Compound, Space group, Theory, λep, Electron mean free path λ (300 K) [nm]
C4 Nb1 Ti3, Cmmm, r2SCAN, 0.413, 8.478
Ba1 Zn1, Cmcm, r2SCAN, 0.783, 2.930